Simulation summary

crystal & space group & system & method & remark & result \\
\hline
Fe$_2$CoNi & P4/mmm & - & SevenNet-0 (machine-learned potential) & - & bulk modulus 177 GPa \\
WIr2Co & Ama2 & - & DFT-PBEsol & - & density of states within about 0.2 eV of the Fermi level 0.720 states/eV per atom; shear modulus (Hill average) 183.9 GPa; Young's modulus (Hill average) 471.3 GPa; Poisson's ratio (Hill average) 0.281; longitudinal speed of sound in a polycrystal 5.575 km/s; transverse speed of sound in a polycrystal 3.077 km/s \\
FeNi2Ag & P4/mmm & - & SevenNet-0 (machine-learned potential) & doubtful: it relaxed to a cell whose proportions differ from the given one's by over 8% & lowest optical phonon at the zone centre (negative if imaginary) 103.9 cm⁻¹ \\
Pt5Zn3 & Pbam & - & PET-OMAD-S (machine-learned potential) & without LO-TO splitting & highest zone-center phonon frequency 219 cm-1 \\
CSi$_7$ & P$\bar{4}$m2 & - & DFT-r2SCAN & - & density of states within about 0.2 eV of the Fermi level 0.025 states/eV per atom; shear modulus (Hill average) 78.09 GPa; Young's modulus (Hill average) 189.8 GPa; elastic constant C11 215.8 GPa; elastic constant C12 43.94 GPa; elastic constant C13 70.53 GPa \\
RbCrS$_2$ & C2/c & with the lattice vectors of RbCrSe$_2$ & DFT-HSE06 & doubtful: it relaxed to a cell whose proportions differ from the given one's by over 8% & calculated band gap 2.22 eV \\
Ta$_3$Mn$_8$Mg & P3m1 & with the lattice vectors of Ta$_3$Mn$_8$Zn & DFT-HSE06 & - & net magnetic moment 0.86 μB/atom \\
InGa2Al3As6 & P3m1 & - & DFT-r2SCAN & - & density 4.577 g/cm³; mean distance to the nearest neighbour 2.473 Å; lattice constant a 4.049 Å; lattice constant c 20.05 Å; mean distance from the As site to its 4 nearest neighbours 2.490 Å \\